Q: What does r2SCAN+rVV10 give for the reaction Ge2H6(g) → Ge2H5* + H* (dissociative adsorption; Ge2H5 goes to the Ge atom and H to the Si atom) at the two atoms of one dimer (bare Si and bare Ge) on H-terminated Si(001)-(2×1) except at the reaction site (2.36 nm² cell)?
A: The formed Ge-Ge bond length in the final state (FS) is 2.43 Å and the new H-Si bond length in the product is 1.49 Å.

Task: estimate the r2SCAN+rVV10 result for the reaction GeH4(g) → GeH3* + H* (dissociative adsorption) at the two atoms of one dimer (bare Ge and bare Ge) on clean Ge(001)-2×1, strained by −3.0% in its plane (2.41 nm² cell).
Answer: formed Ge-Ge bond length in the final state (FS) 2.41 Å and new H-Ge bond length in the product 1.54 Å